At the AM05 level, the (100) surface plane of orthorhombic Ca₂Au₂Cu (space group Immm) (4.2 Å film) shows a surface energy γ of 1.18 J m⁻². According to LDA, Cd substituting for Ag in KAgF6 (space group R-3m) (1 in 4) has a theoretical HOMO-LUMO gap of 0.000 eV. According to HSE06, Bi substituting for Pb in Ra2PbTeO6 (space group Fm-3m) (1 in 4) has a theoretical width of the largest electronic gap close to EF of 1.942 eV and a theoretical HOMO-LUMO gap of 0.000 eV. According to HLE17, tetragonal TaAu₅ (space group P4/mmm) has a density of states within about 0.2 eV of the Fermi energy of 0.491 states/eV per atom. According to HSE06, a neutral Os interstitial in tetragonal YOs₂Si₂ (space group I4/mmm) (25-atom cell, from the pure elements) (remark: doubtful: it includes the strain energy of another functional's geometry) has a ΔEf of 3.80 eV. According to HSE06+D3(BJ), a B dopant on a Se site (site 1 of 2) in epsilon-GaSe (1 in 16) (remark: doubtful) has a net spin magnetic moment per cell of 1 Bohr magnetons. At the HSEsol level, the (101̄0) surface plane of trigonal Ca₂CdO₃ (space group P3̄m1) (11.7 Å film) shows an ionization potential of 4.06 eV. According to HISS, the (110) surface of Mg2V2O7 (space group C2/m) (15.1 Å film) has a theoretical band gap of 5.11 eV. According to AM05, Zn substituting for Al (next to 4 Al, 2 Nb and 6 Ti) in Ti2NbAl3 (space group Cmmm) (1 in 18) (remark: doubtful: it includes the strain energy of another functional's geometry) has a substitutional energy of 0.37 eV. According to r²SCAN+SOC, a Zn dopant on a Ni site (12-fold site) in hexagonal LaZrNi₈B₂ (space group P6/mmm) (1 in 24) has a density of states within about 0.4 eV of the Fermi energy of 0.599 states/eV per atom. At the optPBE-vdW level, a (001) thin film of SrCuSn₂ (about 9 Å thick) shows a vacuum work function of 4.07 eV. According to MACE-MPA-0 (machine-learned potential), a S dopant on an O site in rutile RuO₂ (1 in 16) has a substitutional energy of 2.00 eV. At the HSE06 level, a Rh dopant on a Co site in hexagonal CaCo₂In₉ (space group P6/mmm) (1 in 6) shows a substitutional energy of -2.19 eV. At the HSE06 level, the (100) surface plane of orthorhombic Rb₂MgClBr₃ (space group Immm) (12.5 Å film) shows an EA of 1.78 eV. According to LDA, orthorhombic Cd₂HgMg₂S₄Se (space group Imm2) has a density of states within about 0.4 eV of the Fermi energy of 0.192 states/eV per atom. At the r2SCAN level, a F dopant on an O site in hexagonal BaRuO₃ (space group P6₃mc) (5.56% F) shows an average bond length at the dopant site (2 nearest neighbors) of 2.163 Å. At the PBEsol level, the (110) surface plane of tetragonal Sc₅Se₄S (space group I4/m) (12.0 Å film) shows a density of states within about 0.2 eV of the Fermi energy of 0.539 states/eV per atom. According to r²SCAN+SOC, a Ge dopant on a Bi site (8-fold site) in orthorhombic BaCaZnBi₂ (space group Cmc2₁) (1 in 12) (remark: doubtful: it includes the strain energy of another functional's geometry) has a substitutional energy of 0.57 eV. According to PBEsol, the (101̄0) surface plane of hexagonal CsVI₃ (space group P6₃/mmc) (20.7 Å film) (remark: not the ground state) has a net magnetization of 0.60 μB per atom. At the HSE06 level, a (110) thin film of YAuCuIn (about 10 Å thick, with Ag for the outermost Au) shows a theoretical band gap of 0.00 eV. At the PBEsol level, hexagonal Zr₅GeSb₃ (space group P6₃/mcm) shows a density of states within about 0.4 eV of the Fermi energy of 0.474 states/eV per atom. At the r²SCAN+rVV10 level, the (001) surface of PdNi4S8 (space group F-43m) (9.4 Å film) shows a surface energy γ of 0.59 J m⁻². According to optB88-vdW, orthorhombic BaSrGa₄O₈ (space group Imm2) has a theoretical width of the largest electronic gap close to EF of 3.314 eV and a theoretical HOMO-LUMO gap of 3.314 eV. According to PET-OMat-S (machine-learned potential), tetragonal Co₂NiB (space group I4̄) has a mean atomic volume of 9.3 Å³/atom.